At the at 1064 nm, r²SCAN carried to HSE06's gap by Miller's rule level, ThPbF6 (space group P-6m2) (wavelength: 1064) shows a phase-matched effective d at 1064 nm in the best direction of 0.43 pm/V, a phase-matched d²/n³ at 1064 nm of 0.04 pm²/V², a powder's d at 1064 nm of 1.04 pm/V and a largest d for like polarisations at 1064 nm of 1.51 pm/V.
At the at 1064 nm, r²SCAN carried to HSE06's gap by Miller's rule level, BePbF4 (space group I-42m) (wavelength: 1064) shows a phase-matched effective d at 1064 nm in the best direction of 0.91 pm/V, a phase-matched d²/n³ at 1064 nm of 0.20 pm²/V², a powder's d at 1064 nm of 0.79 pm/V and a largest d for like polarisations at 1064 nm of 1.07 pm/V.
According to at 1064 nm, r²SCAN carried to HSE06's gap by Miller's rule, GaVO4 (space group I-4) (wavelength: 1064) has a phase-matched effective d at 1064 nm in the best direction of 0.00 pm/V, a phase-matched d²/n³ at 1064 nm of 0.00 pm²/V², a powder's d at 1064 nm of 1.88 pm/V and a largest d for like polarisations at 1064 nm of 2.57 pm/V.
At the at 1064 nm, r²SCAN carried to HSE06's gap by Miller's rule level, ThNaTeF3 (space group P3m1) (wavelength: 1064) shows a phase-matched effective d at 1064 nm in the best direction of 16.73 pm/V, a phase-matched d²/n³ at 1064 nm of 29.23 pm²/V², a powder's d at 1064 nm of 13.18 pm/V and a largest d for like polarisations at 1064 nm of 19.80 pm/V.